DFT results

BaSrNb2O6 (P4/mmm, tetragonal) (-1.5% biaxial strain in the (001) plane) was studied in PBEsol, where its lattice constant a equals 3.990 angstrom, its lattice parameter c equals 8.180 angstrom, its theoretical density equals 6.463 g/cc, its average nearest-neighbor distance equals 2.170 angstrom, its shortest Nb–X distance (X in the first shell) equals 1.995 angstrom and its distance from niobium to the furthest atom in its first coordination sphere equals 2.079 angstrom. Within PBE, wurtzite GaN (P63mc) (-2% biaxial strain in the (0001) plane) is found to have a lattice constant a of 3.154 angstrom, a lattice parameter c of 5.291 angstrom, a theoretical density of 6.101 g/cc, an average nearest-neighbor distance of 1.943 angstrom, a shortest Ga–X distance (X in the first shell) of 1.943 angstrom and a distance from gallium to the furthest atom in its first coordination sphere of 1.968 angstrom. As measured, unstrained GaN (hexagonal, P63mc) has a = 3.189, c = 5.185 Å. As measured, unstrained GaN (wurtzite, P63mc) has a density of 6.15 g/cm³ (300 K). Within PBEsol, In3PAsSb (Imm2, orthorhombic) is found to have a lattice constant a of 4.363 angstrom, a b lattice parameter of 4.364 angstrom, a lattice parameter c of 18.45 angstrom, a theoretical density of 5.409 g/cc and an average nearest-neighbor distance of 2.640 angstrom. Within PBEsol, PtSeTe (P3m1, trigonal) (+2.4% uniaxial strain along [11-20]) is found to have a lattice constant a of 3.918 angstrom, a lattice parameter c of 4.881 angstrom, a theoretical density of 10.13 g/cc, an average nearest-neighbor distance of 2.592 angstrom, a shortest Te–X distance (X in the first shell) of 2.641 angstrom and a distance from tellurium to the furthest atom in its first coordination sphere of 2.659 angstrom. MgCdW2O8 (P2, monoclinic) (+3.6% uniaxial strain along [001]) was studied in r²SCAN, where its lattice constant a equals 4.803 angstrom, its b lattice parameter equals 5.742 angstrom, its lattice parameter c equals 5.213 angstrom, its theoretical density equals 7.308 g/cc, its average nearest-neighbor distance equals 1.905 angstrom and its average lateral strain equals -1.167 %. A two-dimensional (2D) nanosheet of ordered Hf0.4Zr0.6S2 was studied in PBE, where its lattice constant a equals 3.673 angstrom, its b lattice parameter equals 31.79 angstrom, its average nearest-neighbor distance equals 2.562 angstrom, its out-of-plane distance between the outermost atoms equals 2.916 angstrom, its shortest Zr–X distance (X in the first shell) equals 2.571 angstrom and its distance from zirconium to the furthest atom in its first coordination sphere equals 2.576 angstrom. A two-dimensional (2D) nanosheet of sodium hexachloroniobate (NaNbCl6) was studied in PBEsol (remark: doubtful), where its lattice constant a equals 6.495 angstrom, its b lattice parameter equals 6.862 angstrom, its out-of-plane distance between the outermost atoms equals 9.275 angstrom, its shortest Na–X distance (X in the first shell) equals 2.799 angstrom and its distance from sodium to the furthest atom in its first coordination sphere equals 2.925 angstrom. ordered Hf0.5Zr0.5Se2 (C2/m, monoclinic) was studied in PBE+D3(BJ), where its lattice constant a equals 13.72 angstrom, its b lattice parameter equals 3.730 angstrom, its lattice parameter c equals 6.449 angstrom, its theoretical density equals 6.674 g/cc, its average nearest-neighbor distance equals 2.669 angstrom and its conventional-cell β equals 118.0 °. A two-dimensional (2D) nanosheet of SnMgO2 was studied in r²SCAN, where its lattice constant a equals 4.400 angstrom, its b lattice parameter equals 4.945 angstrom, its average nearest-neighbor distance equals 2.000 angstrom, its out-of-plane distance between the outermost atoms equals 6.790 angstrom, its shortest O–X distance (X in the first shell) equals 1.934 angstrom and its distance from oxygen to the furthest atom in its first coordination sphere equals 2.836 angstrom. IrPt2NiSi4 (Pm, monoclinic) was studied in PBEsol, where its lattice constant a equals 5.391 angstrom, its b lattice parameter equals 3.493 angstrom, its lattice parameter c equals 5.927 angstrom, its theoretical density equals 11.21 g/cc, its average nearest-neighbor distance equals 2.375 angstrom and its conventional-cell β equals 90.04 °. Pb4S2SeTe (P2/m, monoclinic) (-1.5% biaxial strain in the (001) plane) was studied in PBE, where its lattice constant a equals 7.479 angstrom, its b lattice parameter equals 4.319 angstrom, its lattice parameter c equals 7.690 angstrom, its theoretical density equals 7.771 g/cc, its average nearest-neighbor distance equals 3.034 angstrom and its shortest Pb–X distance (X in the first shell) equals 2.981 angstrom. Within PBEsol, sodium manganese dioxide (NaMnO2) (P-1, triclinic) (-1.2% biaxial strain in the (001) plane) is found to have a lattice constant a of 2.796 angstrom, a b lattice parameter of 3.144 angstrom, a lattice parameter c of 5.559 angstrom, a theoretical density of 4.325 g/cc, an average nearest-neighbor distance of 2.008 angstrom and a shortest Na–X distance (X in the first shell) of 2.336 angstrom. When unstrained NaMnO2 (β, Pmmn) is measured, the density is 4.2 g/cm³.